Compound	Case	Method	Remark	Result
clean strained Si(001)-(2×1), ε_∥ = +1.5%	reaction Si2H6(g) → Si2H5* + H* (dissociative adsorption) at the two atoms of one dimer (bare Si and bare Si), 2.44 nm² surface cell	transition-state theory on RPBE//r2SCAN+rVV10	r2SCAN+rVV10 missed its lab check on barriers	lg(r/s⁻¹) per free surface site, gas → TS, 1 Torr, 400 °C -1.3; lg(r/s⁻¹) per free surface site, gas → TS, 1 Torr, 600 °C -0.7; lg(r/s⁻¹) per free surface site, gas → TS, 1 Torr, 800 °C -0.3; lg(r/s⁻¹) per free surface site, gas → TS, 1 Torr, 1000 °C 0.0
(111) surface of germanium with every outermost atom terminated by a single hydrogen atom	etch step (*Ge)SiHF2 + HCl(g) → *GeH + SiHClF2(g) (HCl breaking the last Si-Ge back bond), 1.25 nm² surface cell	transition-state theory on r2SCAN+rVV10	this method missed its lab check on barriers	common logarithm of the rate in s⁻¹ per empty site for crossing the barrier from the gas at 1 Torr and 25 °C -14.7; common logarithm of the rate in s⁻¹ per empty site for crossing the barrier from the gas at 1 Torr and 250 °C -7.5; common logarithm of the rate in s⁻¹ per empty site for crossing the barrier from the gas at 1 Torr and 600 °C -3.5; log base 10 of the per-second reaction rate constant of the adsorbed species at 25 °C -8.3; log base 10 of the per-second reaction rate constant of the adsorbed species at 250 °C 0.0